Computed values

When the reaction O-H* + HfCp(NMe2)3 → O-Hf(C5H5)(NMe2)2* + HNMe2 (HfCp(NMe2)3 = (cyclopentadienyl)tris(dimethylamido)hafnium) at a full inhibitor layer of butyltrihydroxysilane (bound by Si(nBu)(OH)3 + H* → SiC4H11O2* + H2O; 2.8 per nm²), less one molecule per cell, on a-SiO2 (4.1 OH/nm²) (1.45 nm² cell) is calculated with rev-vdW-DF2//r2SCAN+rVV10 (remark: not checked against measurements; one patch of a glass that a learned potential made; the slab has a lower form), the TS energy relative to separated reactants is -1.00 eV, the increase in TS energy caused by the inhibitor, relative to the uninhibited surface, each at its best site is 0.46 eV, the ΔE_r for forming the adsorbed products from the non-interacting reactants is -1.60 eV and the reaction energy from the separated reactants to the separated products is -0.86 eV. When the reaction MoCl5 → MoCl4* + Cl* at a full inhibitor layer of ethanol (bound by EtOH → C2H5O* + ½ H2; 5.7 per nm²), less one molecule per cell, on pristine Ru(0001) (1.57 nm² cell) is calculated with r2SCAN+rVV10 (remark: not checked against measurements; an unconfirmed saddle; the inhibitors move aside, over an unknown barrier), the TS energy relative to separated reactants is -4.48 eV, the transition-state energy relative to the adsorbed state is 0.45 eV and the increase in TS energy caused by the inhibitor, relative to the uninhibited surface, each at its best site is 1.34 eV. We ran r2SCAN+rVV10 on the reaction Hf(NMe2)4 → C8H23HfN4* + H* (by C-H scission; Hf(NMe2)4 = tetrakis(dimethylamido)hafnium) at a full inhibitor layer of (dimethylamino)trimethylsilane (bound by SiMe3(NMe2) → SiC5H14N* + ½ H2; 2.0 per nm²), less one molecule per cell, on pristine Co(0001) (1.47 nm² cell) (remark: not checked against measurements; an unconfirmed saddle) and found that its TS energy relative to separated reactants is -0.55 eV and its transition-state energy relative to the adsorbed state is 0.61 eV. We ran r2SCAN+rVV10 on the reaction AlMe3 → C3H8Al* + H* (by C-H scission; AlMe3 = trimethylaluminium) at a full inhibitor layer of acetic acid (bound by AcOH → C2H3O2* + ½ H2; 6.7 per nm²), less one molecule per cell, on pristine Cu(111) (1.48 nm² cell) (remark: not checked against measurements; the inhibitors move aside, over an unknown barrier) and found that its TS energy relative to separated reactants is 0.30 eV, its transition-state energy relative to the adsorbed state is 1.55 eV, its increase in TS energy caused by the inhibitor, relative to the uninhibited surface, each at its best site is 0.39 eV and its ΔE_r for forming the adsorbed products from the non-interacting reactants is -0.78 eV. When the reaction HfCl4 → HfCl3* + Cl* at a full inhibitor layer of aniline (bound by aniline + OH* → C6H6N* + H2O; 3.6 per nm²), less one molecule per cell, on OH-covered wurtzite CoO(0001) (5.7 bridging OH/nm²) as a model for the native oxide on Co (1.40 nm² cell) is calculated with r2SCAN+rVV10 (remark: not checked against measurements), the TS energy relative to separated reactants is -2.46 eV, the transition-state energy relative to the adsorbed state is 0.29 eV, the increase in TS energy caused by the inhibitor, relative to the uninhibited surface, each at its best site is 0.31 eV and the ΔE_r for forming the adsorbed products from the non-interacting reactants is -2.54 eV. When the reaction [C5H7O2]* + WCl5 → Cl* + [C5H7O2]WCl4* at a full inhibitor layer of acetylacetone (enol) (bound by Hacac → C5H7O2* + ½ H2; 2.7 per nm²) on pristine W(110) (1.48 nm² cell) is calculated with rev-vdW-DF2//r2SCAN+rVV10 (remark: not checked against measurements; from a constrained structure, not a true saddle; the top may be a constrained point on the way into the layer), the TS energy relative to separated reactants is 0.13 eV. We ran r2SCAN+rVV10 on the reaction N-H* + HfI4 → N-HfI3* + HI at a full inhibitor layer of acetylacetone (enol) (bound by Hacac + NH2* → C5H7O2* + NH3; 3.4 per nm²), less one molecule per cell, on amorphous Si3N4 with 4.3 NH2 and 4.3 NH per 100 Å² of surface (1.16 nm² cell) (remark: not checked against measurements; from a constrained structure, not a true saddle; its edge-sharing tetrahedra may be unusually reactive; one patch of a glass that a learned potential made; the slab has a lower form) and found that its TS energy relative to separated reactants is 1.35 eV, its transition-state energy relative to the adsorbed state is 3.02 eV and its increase in TS energy caused by the inhibitor, relative to the uninhibited surface, each at its best site is 2.70 eV. We ran rev-vdW-DF2//r2SCAN+rVV10 on the reaction Ru(PhEt)(Et-chd) → Ru(PhEt)* + Et-chd* (Ru(PhEt)(Et-chd) = (1-ethyl-1,4-cyclohexadiene)(ethylbenzene)ruthenium) at a full inhibitor layer of trimethoxy(propyl)silane (bound by Si(nPr)(OMe)3 → SiC5H13O2* + CH3O*; 1.7 per nm²) on bare TiN(100) (1.78 nm² cell) (remark: not checked against measurements; from a constrained structure, not a true saddle; its electronic state is in doubt) and found that its TS energy relative to separated reactants is 4.05 eV, its transition-state energy relative to the adsorbed state is 4.65 eV and its increase in TS energy caused by the inhibitor, relative to the uninhibited surface, each at its best site is 3.66 eV. We ran HSE06-D3(BJ)//r2SCAN+rVV10 on the reaction Ru(tmm)(CO)3 → Ru(tmm)(CO)2* + CO (Ru(tmm)(CO)3 = tricarbonyl(trimethylenemethane)ruthenium) at a full inhibitor layer of trimethoxy(propyl)silane (bound by Si(nPr)(OMe)3 + H* → SiC5H13O2* + CH4O; 2.3 per nm²) on hydroxylated m-ZrO2(-111) with 4.5 × 10¹⁴ bridging OH/cm² (1.33 nm² cell) (remark: not checked against measurements; from a constrained structure, not a true saddle) and found that its TS energy relative to separated reactants is 5.05 eV, its transition-state energy relative to the adsorbed state is 5.63 eV and its increase in TS energy caused by the inhibitor, relative to the uninhibited surface, each at its best site is 4.34 eV. When the reaction O-[C4H12NSi]* + Hf(NMe2)4 → O-Hf(NMe2)3* + [C4H12NSi]NMe2 (Hf(NMe2)4 = tetrakis(dimethylamido)hafnium) at a full inhibitor layer of bis(dimethylamino)dimethylsilane (bound by SiMe2(NMe2)2 + H* → SiC4H12N* + C2H7N; 1.4 per nm²), less one molecule per cell, on Cu2O(100) with a bridging OH density of 5.6 nm⁻², as a model of the native oxide on Cu (1.43 nm² cell) is calculated with optB88-vdW//r2SCAN+rVV10 (remark: not checked against measurements), the TS energy relative to separated reactants is 0.30 eV, the transition-state energy relative to the adsorbed state is 1.91 eV, the ΔE_r for forming the adsorbed products from the non-interacting reactants is -0.07 eV and the reaction energy from the separated reactants to the separated products is -0.50 eV. When the reaction Si-O + HF → Si-F + H-O of one molecule with one Si-O bond in amorphous organosilicate dielectric (SiCOH) with a CH2 bridge fraction of 0.25 (model composition Si32C16O48H32) (at one 1.62 Å bond picked for a low transition state, with the attacked Si bonded to 3 O and 1 C, and the leaving O to 2 Si at an angle of 127° to the bond) is calculated with r2SCAN on r2SCAN+rVV10 geometries (remark: barely checked against measurements; the glass is a bond-switching model; probably about 0.2 eV too low, to judge by coupled cluster on molecules; the attacked bond doesn't fully break), the saddle-point energy (isolated molecule + pristine glass taken as zero) is 0.58 eV and the barrier to reaction from the molecule's energetically most favourable state beside the bond is 1.05 eV. When the reaction O-H* + MoO2Cl2 → O-MoO2Cl* + HCl at a full inhibitor layer of HCOOH (bound by HCOOH + OH* → CHO2* + H2O; 4.5 per nm²), less one molecule per cell, on a-Al2O3 (7.2 OH/nm²) (1.11 nm² cell) is calculated with rev-vdW-DF2//r2SCAN+rVV10 (remark: not checked against measurements; an unconfirmed saddle; one patch of a glass that a learned potential made; the slab has a lower form), the TS energy relative to separated reactants is 0.46 eV and the transition-state energy relative to the adsorbed state is 1.19 eV. When the reaction Y-O + H2O → Y-OH + H-O of one molecule with one Y-O bond in a-Y2Si2O7 (at one 2.26 Å bond picked for a low product, with the attacked Y bonded to 8 O, and the leaving O to 1 Si and 2 Y at angles of 98° and 141° to the bond) is calculated with rev-vdW-DF2 on r2SCAN+rVV10 geometries (remark: barely checked against measurements; a learned potential made the glass; other bonds change too; probably about 0.2 eV too low, to judge by coupled cluster on molecules; the search is unsure in glasses with a metal; the attacked bond doesn't fully break; a higher saddle may lie on the way), the saddle-point energy (isolated molecule + pristine glass taken as zero) is -0.75 eV and the barrier to reaction from the molecule's energetically most favourable state beside the bond is 0.77 eV. When the reaction O-[C4H12NSi]* + MoCl5 → O-MoCl4* + [C4H12NSi]Cl at a full inhibitor layer of bis(dimethylamino)dimethylsilane (bound by SiMe2(NMe2)2 + H* → SiC4H12N* + C2H7N; 3.1 per nm²), less one molecule per cell, on a-Ta2O5 (4.7 OH/nm²) (1.27 nm² cell) is calculated with optB88-vdW//r2SCAN+rVV10 (remark: not checked against measurements; an unconfirmed saddle; one patch of a glass that a learned potential made; other bonds change too; the slab has a lower form), the TS energy relative to separated reactants is 0.53 eV. When the reaction Si-O + H2O → Si-OH + H-O of one molecule with one Si-O bond in a-SiOₓ (x = 1.5, Si44O66 model) (at one 1.64 Å bond picked as typical, with the attacked Si bonded to 4 O, and the leaving O to 2 Si at an angle of 124° to the bond) is calculated with r2SCAN on r2SCAN+rVV10 geometries (remark: barely checked against measurements; the glass is a bond-switching model; probably about 0.2 eV too low, to judge by coupled cluster on molecules; the highest of 2 saddles; a higher saddle may lie on the way), the saddle-point energy (isolated molecule + pristine glass taken as zero) is 1.65 eV and the barrier to reaction from the molecule's energetically most favourable state beside the bond is 2.11 eV. We ran HSE06-D3(BJ)//r2SCAN+rVV10 on the etch step (*Si)GeBr3 + Br(g) → *Si• + GeBr4(g) (Br• breaking the last Ge-Si back bond, from the Ge side) on Si(111) with every top Si atom bearing a single H (1.15 nm² cell) (remark: this method missed its lab check on barriers; a barrierless path may exist; semilocal DFT tends to lower or remove radicals' barriers; the saddle covers only a later part of the step; without the halogen atom's spin-orbit coupling) and found that its TS energy relative to separated reactants is 0.09 eV. When the reaction O-H* + MoO2Cl2 → O-MoO2Cl* + HCl at a full inhibitor layer of (dimethylamino)trimethylsilane (bound by SiMe3(NMe2) + H* → SiC3H9* + C2H7N; 2.7 per nm²), less one molecule per cell, on OH-terminated a-WO3 (4.1 OH/nm²) as a model for tungsten native oxide (1.46 nm² cell) is calculated with ωB97M-V//r2SCAN+rVV10 (remark: not checked against measurements; one patch of a glass that a learned potential made), the TS energy relative to separated reactants is 0.82 eV, the transition-state energy relative to the adsorbed state is 1.64 eV, the increase in TS energy caused by the inhibitor, relative to the uninhibited surface, each at its best site is 1.03 eV, the ΔE_r for forming the adsorbed products from the non-interacting reactants is 0.40 eV and the reaction energy from the separated reactants to the separated products is 0.69 eV. When the reaction O-H* + HfCp(NMe2)3 → O-Hf(C5H5)(NMe2)2* + HNMe2 (HfCp(NMe2)3 = (cyclopentadienyl)tris(dimethylamido)hafnium) at a full inhibitor layer of hexanethiol (bound by HexSH + OH* → C6H13S* + H2O; 4.2 per nm²), less one molecule per cell, on amorphous HfO2 with 6.7 OH per nm² (1.19 nm² cell) is calculated with optB88-vdW//r2SCAN+rVV10 (remark: not checked against measurements; a surface atom is drawn up, over an unknown barrier; an unconfirmed saddle; one patch of a glass that a learned potential made), the TS energy relative to separated reactants is 0.51 eV, the transition-state energy relative to the adsorbed state is 1.77 eV and the increase in TS energy caused by the inhibitor, relative to the uninhibited surface, each at its best site is 2.24 eV. When the reaction Si-N + H2 → Si-H + H-N of one molecule with one Si-N bond in amorphous SiBCN with 8% H (modelled as Si28B24N54C8H10) (at one 1.86 Å bond picked for a low transition state, with the attacked Si bonded to 3 N and 1 C, and the leaving N to 3 Si at angles of 107° and 119° to the bond) is calculated with rev-vdW-DF2 on r2SCAN+rVV10 geometries (remark: barely checked against measurements; the glass is a bond-switching model; this glass's gap and easiest reactions may be those of defects; probably about 0.2 eV too low, to judge by coupled cluster on molecules), the saddle-point energy (isolated molecule + pristine glass taken as zero) is 1.00 eV and the barrier to reaction from the molecule's energetically most favourable state beside the bond is 0.97 eV. We ran r2SCAN+rVV10 on the reaction Si-CH3 + HBr → Si-Br + CH4 of one molecule with one Si-CH3 bond in hydrogenated amorphous silicon carbonitride (a-SiCN:H, 39 at.% H, Si36N22C28H54 cell) (mean over 3 typical bonds) (remark: barely checked against measurements; the glass is a bond-switching model; probably about 0.2 eV too low, to judge by coupled cluster on molecules; at some sites a higher saddle may lie on the way) and found that its saddle-point energy (isolated molecule + pristine glass taken as zero) is 0.98 eV and its barrier to reaction from the molecule's energetically most favourable state beside the bond is 1.18 eV. We ran rev-vdW-DF2//r2SCAN+rVV10 on the reaction O-H* + MoO2Cl2 → O-MoO2Cl* + HCl at a full inhibitor layer of trimethoxy(propyl)silane (bound by Si(nPr)(OMe)3 + H* → SiC5H13O2* + CH4O; 2.0 per nm²) on a-TiO2 (4.1 OH/nm²) (1.46 nm² cell) (remark: not checked against measurements; from a constrained structure, not a true saddle; one patch of a glass that a learned potential made; the products lie above the transition state) and found that its TS energy relative to separated reactants is -0.54 eV and its increase in TS energy caused by the inhibitor, relative to the uninhibited surface, each at its best site is 0.08 eV. We ran rev-vdW-DF2 on r2SCAN+rVV10 geometries on the reaction Si-C + H2O → Si-OH + H-C of one molecule with one Si-C bond in a-SiC:H with 42 at.% H (modeled as Si40C44H60) (at one 1.88 Å bond picked as typical, with the attacked Si bonded to 4 C, and the leaving C to 2 H and 2 Si at angles of 107°, 108° and 111° to the bond) (remark: barely checked against measurements; the glass is a bond-switching model; probably about 0.2 eV too low, to judge by coupled cluster on molecules) and found that its saddle-point energy (isolated molecule + pristine glass taken as zero) is 2.47 eV and its barrier to reaction from the molecule's energetically most favourable state beside the bond is 2.85 eV. When the reaction Ru(cymene)(chd) → Ru(chd)* + cymene* (Ru(cymene)(chd) = (1,3-cyclohexadiene)(p-cymene)ruthenium) on clean TiSi2(001) with the C54 structure (1.57 nm² cell) is calculated with RPBE//r2SCAN+rVV10 (remark: r2SCAN+rVV10 missed its lab check on barriers; a higher saddle may lie on the way; a lower path may exist; its electronic state is in doubt; other bonds change too; the saddle covers only part of the step; the saddle may be that of another motion; the slab has a lower form), the TS energy relative to separated reactants is 0.36 eV.